DFT results

Crystal	Symmetry	System	Method	Remark	Result	experimental value
body-centered cubic V	-	-	PBE	-	mean density of states in a window of roughly ±0.2 eV centred on EF 1.788 states/eV per atom; ⟨vF⟩ 3.909 10⁵ m/s; Voigt–Reuss–Hill shear modulus 34.97 GPa; E_Hill 98.62 GPa; elastic constant C11 267.8 GPa; elastic constant C12 140.5 GPa	shear modulus 46.4 GPa, Young's modulus 127.6 GPa (isotropic), C11 229 GPa (single crystal, 300 K), C12 119 GPa (cubic, single crystal, 293 K)
ordered AuAsS1.5Te0.5Se	Cm, No. 8	-	r2SCAN	-	mean density of states in a window of roughly ±0.2 eV centred on EF 0.358 states/eV per atom	-
PbWS2Se2	P2/m, No. 10	in the unit cell of SnWS2Se2	PBEsol	-	mean density of states in a window of roughly ±0.2 eV centred on EF 0.367 states/eV per atom	-
Ir4SiPd	P-6m2, No. 187	-	PBE	doubtful	mean density of states in a window of roughly ±0.2 eV centred on EF 0.856 states/eV per atom	-
Ni3AgIn6	P3m1, No. 156	under biaxial strain of -2.4% in the (11-20) plane	PBE	-	mean density of states in a window of roughly ±0.2 eV centred on EF 0.263 states/eV per atom	-
Ta3Zn	Pmm2	-	PBE	-	mean density of states in a window of roughly ±0.2 eV centred on EF 0.901 states/eV per atom	-
rock-salt GeC	Fm-3m, No. 225	-	GFN1-xTB (tight binding)	-	mean density of states in a window of roughly ±0.2 eV centred on EF 0.475 states/eV per atom; ⟨vF⟩ 5.470 10⁵ m/s; relative energy vs. the P63/mmc polymorph 812.8 meV per atom	-
CuAl3	Pm-3m, No. 221	-	SCAN	-	mean density of states in a window of roughly ±0.2 eV centred on EF 0.357 states/eV per atom; ⟨vF⟩ 12.24 10⁵ m/s	-
NbRuCo	Imma, No. 74	under biaxial strain of +1% in the (100) plane	PBEsol	-	mean density of states in a window of roughly ±0.2 eV centred on EF 1.377 states/eV per atom; total energy per atom referenced to zero strain 3.830 meV per atom; mean in-plane stress σ∥ (positive = tensile) 4.339 GPa	-
AlS	I4/mcm, No. 140	at 2 GPa	PBE	doubtful	mean density of states in a window of roughly ±0.2 eV centred on EF 0.060 states/eV per atom	-
Al3NbC4	Cmmm, No. 65	-	PBE	-	mean density of states in a window of roughly ±0.2 eV centred on EF 0.523 states/eV per atom	-
Pt4NiAl5	P3m1	-	PBEsol	-	mean density of states in a window of roughly ±0.2 eV centred on EF 0.407 states/eV per atom	-
B2 ScAl	-	under biaxial strain of -0.5% in the (001) plane	PW91	-	mean density of states in a window of roughly ±0.2 eV centred on EF 0.404 states/eV per atom; ⟨vF⟩ 4.461 10⁵ m/s	-
AuGa3	P63/mmc, No. 194	-	PBE+D4	doubtful	mean density of states in a window of roughly ±0.2 eV centred on EF 0.336 states/eV per atom	-
HS	P63mc, No. 186	-	rev-vdW-DF2	-	mean density of states in a window of roughly ±0.2 eV centred on EF 0.470 states/eV per atom; ⟨vF⟩ 6.161 10⁵ m/s; relative energy vs. the P41212 polymorph 352.0 meV per atom	-
MoGeSi	I4mm	-	LAK	-	mean density of states in a window of roughly ±0.2 eV centred on EF 0.070 states/eV per atom	-
half-Heusler MgCuSb	-	biaxially strained by +1.5% in the (001) plane, cell otherwise fixed	r2SCAN	-	mean density of states in a window of roughly ±0.2 eV centred on EF 0.102 states/eV per atom	-
MoSnS4	Cmmm	at 3 GPa	PBEsol	-	mean density of states in a window of roughly ±0.2 eV centred on EF 0.490 states/eV per atom	-
TaSiC2	P63mc, No. 186	-	PBEsol	-	mean density of states in a window of roughly ±0.2 eV centred on EF 0.355 states/eV per atom	-
Al2Cu	P-3m1, No. 164	uniaxially strained by +1.5% along [1-100]	r2SCAN	-	mean density of states in a window of roughly ±0.2 eV centred on EF 0.228 states/eV per atom; ⟨vF⟩ 10.33 10⁵ m/s; total energy per atom referenced to zero strain 0.897 meV per atom; σ (uniaxial, tension positive) 1.689 GPa	-
VHI	P63/mmc, No. 194	at 8 GPa	PBE	-	mean density of states in a window of roughly ±0.2 eV centred on EF 1.040 states/eV per atom; DOS spin polarization near EF 100 %; largest local spin magnetic moment μ_spin 2.407 Bohr magnetons	-
ordered Si2.5Sn0.5C2	R3m, No. 160	at 4.5 GPa	r²SCAN+rVV10	-	mean density of states in a window of roughly ±0.2 eV centred on EF 0.205 states/eV per atom	-
Hf2Zr2C3N	R-3m, No. 166	under biaxial strain of -1.2% in the (0001) plane	LAK	-	mean density of states in a window of roughly ±0.2 eV centred on EF 0.140 states/eV per atom	-
Ta2NbTe6	Cm, No. 8	under biaxial strain of +0.75% in the (100) plane	PBE+D3(BJ)	-	mean density of states in a window of roughly ±0.2 eV centred on EF 0.389 states/eV per atom; total energy per atom referenced to zero strain 0.705 meV per atom; mean in-plane stress σ∥ (positive = tensile) 0.583 GPa	-